Calculations on the reaction CH3C(O)CC(CH3)O* → CH3CCC(CH3)O* + O* on Mo(110) with r2SCAN+rVV10//rev-vdW-DF2 (remark: not checked against measurements) yield a reaction energy with each species adsorbed separately of -1.89 eV.
Calculations on the gas-phase dissociative electron attachment e⁻ + BHMe2 → BMe2⁻ + H with B2GP-PLYP-D3(BJ)//ωB97X-D3(BJ) (remark: not checked against measurements) yield a thermochemical threshold E_th(0 K) of 4.39 eV.
With scalar-relativistic r2SCAN, we obtain for an isolated neutral Ca–Fe atom pair (lowest-energy state found, classical scattering from the repulsive branch, as a function of c.m. collision energy) (remark: not checked against measurements) a σ_MT(E = 100 eV) of 2.93 Å², a σ_MT(E = 300 eV) of 1.79 Å², a σ_MT(E = 1000 eV) of 0.977 Å² and a σ_MT(E = 3000 eV) of 0.473 Å².
Calculations on 3C-SiC (F-43m) with Bi on 6.25% of the Si sites (3.0×10²¹ cm⁻³) (periodic array of neutral dopants, at the undoped r2SCAN lattice, no spin-orbit coupling) with r2SCAN (remark: the same calculation in HSE06 missed its lab check) yield a calculated host band gap change from the same number of free electrons alone (jellium countercharge, no dopant atoms) of -0.027 eV, an electron effective mass from the plasma frequency (undoped host in jellium, same n) of 0.411 mₑ and an unscreened ħω_p (undoped host, same electron count, jellium background) of 3.18 eV.
With one-shot HSE06 on r2SCAN+rVV10 orbitals and geometries, we obtain for a free-standing (100) film of 8 cation layers cut from tetragonal (P42/nmc) ZrO2 (indexed on a 3.6 × 3.6 × 5.2 Å cell, 1×2 cell, bare) (remark: this method missed its lab check; it may have no barrier to the lower form; only metastable; the k-mesh can miss a band edge) a bulk-referenced ionization potential on the side with the higher vacuum level of 7.81 eV and an ionization energy from the bulk VBM at the surface with the lower vacuum level of 7.39 eV.
Calculations on Be_In–H_i in InP (charge 0, C3v symmetry, local vibrational mode: the 4th highest of 7 found about its light atoms, mostly of atoms other than the defect's H and Be) with r2SCAN (remark: further local modes may be missing; may lie within the host's longitudinal optical band) yield a harmonic vibrational wavenumber of 346 cm⁻¹.
Calculations on P_Ge–O_i in zinc-blende SiGe (F-43m) (ordered alloy, ground-state structure in each charge state) with HSE06 (remark: not checked against measurements) yield a CTL (+1/-1) referenced to the valence band edge, cell volume changed hydrostatically by -1.5% of 0.923 eV, a CTL (+1/-1) referenced to the valence band edge, cell volume changed hydrostatically by +1.5% of 0.985 eV, an E_v-referenced +1/-1 charge-state transition energy at -2% biaxial strain in the (001) plane, most favourable orientation of 0.765 eV, a CTL (+1/-1) from the valence band edge at -1% strain, [110] uniaxial loading, most favourable orientation of 0.876 eV and a CTL (+1/-1) from the valence band edge at +1% strain, [110] uniaxial loading, most favourable orientation of 0.944 eV.
Calculations on the reaction SiHOC(CF3)(CHC(CF3)(O))* → hfac* + SiH* on Rh(211) (hfac: hexafluoroacetylacetonate) with harmonic transition-state theory on RPBE//rev-vdW-DF2 (remark: a lower path, on which other bonds change too, may exist; the saddle is mainly another motion than the bond's breaking) yield a log10 k_f(200 °C) in s⁻¹ of -3.4, a log10 k_f(300 °C) in s⁻¹ of -0.7, a log10 k_f(400 °C) in s⁻¹ of 1.2 and a log₁₀(k_−1/s⁻¹), reverse step, per site with θ = 1 for each reacting adsorbate, T = 300 °C of -1.6.
Calculations on the formation of [Hf(C2H3O2)(OH)4(H2O)]⁻ from aqueous [Hf(C2H3O2)(OH)3(H2O)3] with release of H2O and H⁺ (ligand, in any protonation state: acetate) with PBE0-D3(BJ)/SMD//B3LYP-D4 with 12 explicit outer waters (remark: the same calculation in ωB97M-V/SMD missed its lab check; the method's mean absolute error on like measurements is 2.2 log units) yield an acid dissociation constant (pKa) at 25 °C of 3.6.
With r2SCAN, we obtain for an α-In2Se3-type monolayer of In2S3 (at -4% biaxial strain, uniform polarization reversal at fixed lattice) (remark: not checked against measurements) a switching barrier of 11.23 meV per 5-atom cell.
Calculations on tetragonal TaMoN (P4/nmm) (crystal structure from r2SCAN) with LAK + Boltzmann transport with a constant mean free path (remark: not checked against measurements; the lattice has imaginary phonons at 295 K in one or more functionals) yield a three-axis-averaged transverse orbital Δρ/ρ(0) at Bℓ = 100 T nm (ℓ the mean free path) of 1.3 %, a three-axis-averaged transverse orbital Δρ/ρ(0) at Bℓ = 1000 T nm (ℓ the mean free path) of 35 %, a longitudinal orbital MR ratio [ρ(B) − ρ(0)]/ρ(0) at Bℓ = 100 T nm, three-axis mean of 0.57 % and a longitudinal orbital MR ratio [ρ(B) − ρ(0)]/ρ(0) at Bℓ = 1000 T nm, three-axis mean of 6.0 %.
Calculations on CCC adsorbed on Al-terminated Al3Ti(110) with RPBE//rev-vdW-DF2 (remark: the same calculation in rev-vdW-DF2 missed its lab check) yield a formation energy with CH4(g) and H2(g) as reference states of 5.04 eV.